DFT results

Within DD-RSH-CAM, GaAl4PAs4 [Imm2] (at 1.5 GPa) is found to have a calculated direct gap Eg,dir of 2.409 eV.
Within r²SCAN, rhombohedral K2YTlI6 [No. 146] is found to have a calculated direct gap Eg,dir of 3.546 eV.